When HfRh₂Co [P4/mmm] is calculated with LDA (remark: doubtful: it relaxed to a cell whose proportions differ from the given one's by over 8%), the net magnetic moment is 0.0 μB per atom.
We ran r²SCAN+rVV10 on CoFBr [P2₁/m] (at the lattice parameters of CoFCl) and found that its net magnetic moment is 1.0 μB per atom.
We ran LDA on Co5Al4Ge [P4/mmm] (-0.5% uniaxial strain along [001]) and found that its net magnetic moment is 0.1 μB per atom.
When MnPd₂Ga [Fm3̄m] is calculated with r²SCAN+rVV10, the net magnetic moment is 1.1 μB per atom.
We ran optB86b-vdW on CrCu3 [Pm-3m] and found that its net magnetic moment is 0.0 μB per atom.
When Mg₂Sc₂Co [I4/mmm] is calculated with PBEsol+SOC, the net magnetic moment is 0.1 μB per atom.
When copper(II) stannate (CuSnO₃) [Pmma] is calculated with PBEsol+SOC, the net magnetic moment is 0.2 μB per atom.
When GdYIr₃Ga [R3m] (at p = 12 GPa) is calculated with HSE06, the net magnetic moment is 1.2 μB per atom.
We ran HSE03 on RbCeS₂ [R3̄m] and found that its net magnetic moment is 0.2 μB per atom.
We ran LDA on VCo [Pm3̄m] and found that its net magnetic moment is 0.8 μB per atom.
When NiPt₂ [I4/mmm] is calculated with r²SCAN+SOC, the net magnetic moment is 0.5 μB per atom.
When CoCu₂ [P6̄2m] is calculated with vdW-DF-cx, the net magnetic moment is 0.5 μB per atom.
We ran BEEF-vdW on Sc₃CoNi₂ [P4/mmm] and found that its net magnetic moment is 0.1 μB per atom.
We ran LDA+U on Pb₂CrO₄ [I4/mmm] (at the lattice parameters of Ba₂CrO₄) and found that its net magnetic moment is 0.3 μB per atom.
Experimentally, NiPt (disordered, Fm-3m) has a saturation moment per atom of 0.25 μB (disordered, vibrating sample magnetometer). When NiPt [R-3m] is calculated with r2SCAN, the net magnetic moment is 0.6 μB per atom.
When Sc4Fe3Ru [Im-3m] is calculated with r2SCAN, the net magnetic moment is 0.7 μB per atom.